Computed values

rock-salt MgO supercell with 1 of its 16 Mg atoms replaced by Sr, stress σ = 0
functional: LDA
remark: not checked against measurements
energy relative to 0.937 rock-salt MgO + 0.063 rock-salt SrO: 148.1 meV per formula unit